| formula | system | method | remark | result |
|---|---|---|---|---|
| Al solute at the CSL-matched Cu(111)‖W(110) interface | substitution at the most open Cu site, coverage one solute per 1.11 nm², 10:8 surface-cell coincidence, twist 5.3°, W strained -0.3%/-2.3% | DFT (r2SCAN) | not checked against measurements; an idealized interface, with no sites tried inside the W | dopant or impurity segregation energy, bulk Cu substitutional site as zero (negative if trapped) -0.15 eV |
| Ti at the coincidence interface of Cu(111) with two sheets of 2H-MoS2 | solute at the most open of the Cu sites, 1.04 nm² of interface per solute, matching 19:12 surface unit cells, rotated 6.6°, MoS2 at -0.2% and -0.2% strain | r²SCAN+rVV10 | not checked against measurements; an idealized interface, with no sites tried inside the MoS2 | dopant or impurity segregation energy, bulk Cu substitutional site as zero (negative if trapped) -0.61 eV |
| Mg segregated at the Σ9 (114)[1-10] symmetric tilt grain boundary in fcc Cu | area per solute atom of 1.08 nm² | RPBE | the same calculation in r2SCAN missed its lab check | segregation energy at the preferred site with respect to the substitutional position in bulk Cu (negative = exothermic) -0.43 eV |
| Bi solute at the CSL-matched Cu(111)‖Ti(0001) interface | substitution at the most open Cu site, coverage one solute per 0.66 nm², 4:3 surface-cell coincidence, twist 30°, Ti strained -0.6%/-0.6% | DFT (r2SCAN) | not checked against measurements; an idealized interface, with no sites tried inside the Ti | dopant or impurity segregation energy, bulk Cu substitutional site as zero (negative if trapped) -0.42 eV |
| platinum at the coincidence interface joining the (111) face of copper to the tantalum-terminated (0001) face of trigonal Ta2N | solute at the most open of the Cu sites, 0.72 nm² of interface per solute, matching 13:9 surface unit cells, rotated 13.9°, Ta2N at -1.2% and -1.2% strain | DFT (r2SCAN) | not checked against measurements; an idealized interface, with no sites tried inside the Ta2N | dopant or impurity segregation energy, bulk Cu substitutional site as zero (negative if trapped) -0.21 eV |
| interfacial Mg in a coherent heterostructure of Cu(111) and two h-BN layers | most stable interstitial site, 0.66 nm² per solute atom, 1:1 coincidence of surface unit cells, 0° in-plane rotation, strain in BN of 0.7% and 0.7% | r²SCAN+rVV10 | not checked against measurements; an idealized interface, with no sites tried inside the BN | dopant or impurity segregation energy, bulk Cu substitutional site as zero (negative if trapped) 0.62 eV |
| nickel segregated at the Cu(001)∥TiN(001) coincidence interface | solute coverage 1 atom per 0.83 nm², 13:9 coincidence cell, 33.7° rotation, TiN strained 1.5% and 1.5% | RPBE | not checked against measurements; an idealized interface, with no sites tried inside the TiN | segregation energy at the preferred site with respect to the substitutional position in bulk Cu (negative = exothermic) -0.34 eV |
| W at the Cu(111)/bilayer graphene coincidence interface | substitution on the most open Cu site at one solute atom per 0.66 nm², 12:13 surface-cell supercell, twisted 16.1°, graphene strained by -1.5% and -1.5% | r²SCAN+rVV10 | not checked against measurements; an idealized interface, with no sites tried inside the graphene | dopant or impurity segregation energy, bulk Cu substitutional site as zero (negative if trapped) 0.55 eV |
| Rh at the coincidence interface of Cu(111) with Ru(0001) | substituting for Cu 3.2 Å from the interface plane, one solute atom per 0.72 nm², matched at 13:12 surface cells, rotated by 16.1°, Ru strained by -2.7% and -2.7% | DFT (r2SCAN) | not checked against measurements; an idealized interface, with no sites tried inside the Ru | dopant or impurity segregation energy, bulk Cu substitutional site as zero (negative if trapped) 0.07 eV |
| interfacial Ir in the Cu(111)/bcc-Ta(110) coincidence-lattice supercell | 1 solute per 0.78 nm², 14:10 surface unit cell match, twist angle 10.2°, Ta strain 3.1% and -2.7% | RPBE | not checked against measurements; an idealized interface, with no sites tried inside the Ta | segregation energy at the preferred site with respect to the substitutional position in bulk Cu (negative = exothermic) -1.12 eV |
| Hf at the coincidence interface of Cu(111) with Ta-terminated WC-type TaN(0001) | substituting on the most open Cu site, one solute atom per 0.66 nm², matched at 4:3 surface cells, rotated by 30°, TaN strained by -0.6% and -0.6% | DFT (r2SCAN) | not checked against measurements; an idealized interface, with no sites tried inside the TaN | dopant or impurity segregation energy, bulk Cu substitutional site as zero (negative if trapped) -0.16 eV |